crystal  symmetry  functional  density [g/cm3]  cohesive energy [eV per atom]  DOS at the Fermi level [per eV per atom]
HfBe6B6  R-3m  r²SCAN  4.07  4.84  0.18